Simulation summary

[PBEsol] BeZnS2 (space group I-42d): hole effective mass (harmonic mean over directions) = 0.589 m_e, arithmetic mean of the Voigt and Reuss shear moduli = 48.01 GPa, polycrystalline Young's modulus (Hill) = 121.8 GPa, C11 = 132.6 GPa, C12 = 66.98 GPa
[r2SCAN] TaNiGa (space group F-43m): hole effective mass (harmonic mean over directions) = 0.231 m_e
[MS-PBEl] Cu1 S1 Te1 Y1 (space group Cm, No. 8): hole effective mass (harmonic mean over directions) = 0.309 m_e, YCuS2–YCuTe2 mixing energy (P3m1 endmembers as reference) = 40.57 meV/atom
[r²SCAN+rVV10] S3 Te1 Zn4 (space group Pm, No. 6): hole effective mass (harmonic mean over directions) = 0.355 m_e
[HSE06] Br1 F3 Na2 Pd1 (space group Amm2, No. 38) (remark: doubtful): hole effective mass (harmonic mean over directions) = 0.871 m_e
[PBEsol] MgCdSeS (space group P1) (remark: doubtful): hole effective mass (harmonic mean over directions) = 0.493 m_e
[PBEsol] Ag1 As1 Si1 (space group R3m, No. 160): hole effective mass (harmonic mean over directions) = 0.251 m_e, arithmetic mean of the Voigt and Reuss shear moduli = 24.75 GPa, polycrystalline Young's modulus (Hill) = 65.56 GPa, C11 = 102.5 GPa, C12 = 21.80 GPa
[HSE06] Ag2 Cu1 Gd3 O6 (space group C2/m, No. 12) (remark: doubtful): hole effective mass (harmonic mean over directions) = 3.527 m_e
[r²SCAN+D4] H5 K1 Na2 Zn1 (space group Immm, No. 71): hole effective mass (harmonic mean over directions) = 0.516 m_e
[PBEsol] Cl6 Cs1 In1 K1 Lu1 (space group R3, No. 146) (remark: doubtful): hole effective mass (harmonic mean over directions) = 0.945 m_e
[PBEsol] Ba4PBiO (space group I4mm): hole effective mass (harmonic mean over directions) = 0.222 m_e, arithmetic mean of the Voigt and Reuss shear moduli = 17.48 GPa, polycrystalline Young's modulus (Hill) = 45.36 GPa, C11 = 59.96 GPa, C12 = 30.48 GPa
[PBEsol] SrMg2H6 (space group P4/mmm): hole effective mass (harmonic mean over directions) = 0.560 m_e, arithmetic mean of the Voigt and Reuss shear moduli = 23.94 GPa, polycrystalline Young's modulus (Hill) = 60.63 GPa, C11 = 84.07 GPa, C12 = 8.73 GPa
[PBEsol] Br1 H1 P2 Sr4 (space group R-3m, No. 166) (remark: doubtful): hole effective mass (harmonic mean over directions) = 0.900 m_e
[r2SCAN] Zn8SeTe7 (space group P-4m2): hole effective mass (harmonic mean over directions) = 0.232 m_e
[r²SCAN+SOC] Mg1 S3 Sn1 (space group R-3, No. 148): hole effective mass (harmonic mean over directions) = 0.815 m_e
[r2SCAN] InAl2As2Sb (space group Pm): hole effective mass (harmonic mean over directions) = 0.200 m_e
[r2SCAN] La1 Nb1 O6 Pb2 (space group I4/m, No. 87): hole effective mass (harmonic mean over directions) = 0.674 m_e
[r2SCAN] H6 Lu1 Rh1 (space group R-3m, No. 166): hole effective mass (harmonic mean over directions) = 0.239 m_e, arithmetic mean of the Voigt and Reuss shear moduli = 47.06 GPa, polycrystalline Young's modulus (Hill) = 119.4 GPa, C11 = 169.6 GPa, C12 = 45.18 GPa
[r2SCAN] Cd4 S1 Se2 Te1 (space group R3m, No. 160): hole effective mass (harmonic mean over directions) = 0.259 m_e
[MGGAC] Al4 As1 N1 P2 (space group P-4m2, No. 115) (remark: doubtful): hole effective mass (harmonic mean over directions) = 0.418 m_e
[r²SCAN+D3(BJ)-ATM] In1 K2 O4 Tl1 (space group P2/m, No. 10) (remark: doubtful): hole effective mass (harmonic mean over directions) = 1.367 m_e
[optB88-vdW] Ca1 K1 P1 (space group P-62m, No. 189): hole effective mass (harmonic mean over directions) = 0.801 m_e
[LDA] Al4 B1 P5 (space group R3m, No. 160): hole effective mass (harmonic mean over directions) = 0.340 m_e
[r2SCAN] Hf1 Mg1 O6 Sc2 (space group R-3, No. 148): hole effective mass (harmonic mean over directions) = 2.843 m_e
[vdW-DF2] ZnAl4P4S (space group R3m): hole effective mass (harmonic mean over directions) = 0.433 m_e
[PBEsol+SOC] Au1 O2 Rh1 (space group P63/mmc, No. 194) (remark: doubtful: the gap is so narrow that the bands may be inverted): hole effective mass (harmonic mean over directions) = 3.511 m_e
[PBEsol] Rb3Ag3Sb2 (space group R-3m): hole effective mass (harmonic mean over directions) = 0.642 m_e, arithmetic mean of the Voigt and Reuss shear moduli = 8.98 GPa, polycrystalline Young's modulus (Hill) = 23.42 GPa, C11 = 33.48 GPa, C12 = 11.92 GPa
[r²SCAN+D4] Cd1 Mg1 O3 Zn1 (space group P1, No. 1): hole effective mass (harmonic mean over directions) = 0.801 m_e
[r²SCAN+D4] O1 Sb2 Se2 (space group C2/m, No. 12) (remark: doubtful): hole effective mass (harmonic mean over directions) = 0.751 m_e
[PBEsol] LiInS2 (space group I4/mcm): hole effective mass (harmonic mean over directions) = 0.689 m_e
[SG4] Cl1 N3 Pb1 (space group P21/m, No. 11) (remark: doubtful): hole effective mass (harmonic mean over directions) = 0.881 m_e
[SCAN] K2 Na2 O4 Sn1 (space group C2/m, No. 12) (remark: doubtful): hole effective mass (harmonic mean over directions) = 1.607 m_e